Calculated properties

intermetallic MgCdInBi [#47] by r2SCAN+SOC → cell volume per atom 25.7 Å³/atom
CsAuSe<sub>3</sub> (cesium gold selenide) [#15] by vdW-DF-cx (remark: doubtful: it includes the strain energy of another functional's geometry) → formation energy per atom -0.46 eV per atom
LiVSe<sub>3</sub> (lithium vanadium selenide) [#8] by DFT-PBEsol (remark: doubtful: it relaxed to a cell whose proportions differ from the given one's by over 8%) → cell volume per atom 24.0 Å³/atom
SrRhSi<sub>3</sub> (strontium rhodium silicide) [#107] by PET-OMAD-S (machine-learned potential) → wavenumber of the lowest-lying optical phonon at the Brillouin zone centre (negative if imaginary) 133.7 1/cm